compound	space group	case	method	result
ZrSe2	-	free-standing 2D crystal	DFT (PBEsol)	E_f -1.32 eV atom⁻¹
Ni4Pt2Si3	Amm2	+0.5% uniaxial strain along [010]	MACE-MPA-0 (machine-learned potential)	mean atomic volume 12.7 Å3/atom